With DFT-PBE, we obtain for the (11-20) surface plane of As1 P1 Sn1 Zn1 (No. 160) (4.1 Å slab) a surface formation energy of 0.41 J m-2. With MACE-MPA-0 (machine-learned potential), we obtain for Li2TaNbO6 (R-3) (remark: without LO-TO splitting) a top zone-centre optical mode of 883 cm-1. With DFT-PBE, we obtain for the (11-20) surface plane of Be1 Cd1 Se1 Te1 (No. 156) (6.2 Å slab) an electron affinity χ of 3.74 eV. Calculations on a neutral B interstitial in CoSO (P3m1) (27-atom cell, from the pure elements) with DFT-PBEsol (remark: doubtful: it includes the strain energy of another functional's geometry) yield a formation energy E_f of -3.80 eV. Calculations on a neutral vacant cesium site (VCs) (3-fold site) in anticotunnite cesium selenide (24-atom simulation cell) with PBE+D3(BJ) (remark: doubtful) yield a net spin magnetic moment per cell of 0.482 μ_B and a maximum local spin moment of 0.027 μ_B. Calculations on cesium thallium trichloride (No. 225) with MS2 (remark: doubtful: it includes the strain energy of another functional's geometry) yield a heat of formation of -1.39 eV per atom. Calculations on a neutral vacant copper site (VCu) in copper(I) oxide (No. 224) (24-atom simulation cell) with DFT-PBEsol (remark: doubtful) yield a theoretical largest energy gap near the Fermi level of 0.643 eV. Experiment gives undoped Cu2O (Pn-3m) a band gap of 2.0 eV (bulk). With MACE-MPA-0 (machine-learned potential), we obtain for C1 Ta1 V1 (No. 156) a volume per atom of 12.6 A^3/atom.